Simulation summary

r2SCAN ΔSCF gives an O atom (bonded to 4 Hf at 2.10 to 2.22 Å; 3.2 Å from the defect's centre; 4.3 Å into the monoclinic HfO2(010) from the electrode's outer plane) at interstitial O (1.5 Å into the monoclinic HfO2(010) from the electrode's outer plane) in a stack of monoclinic HfO2(010) between W(110) electrodes with 5.6 more O per nm² (remark: atoms' shifts narrowly missed their lab check; one small model of the interface) an EB(O 1s, with defect) − EB(O 1s, same atom without defect) of 0.11 eV.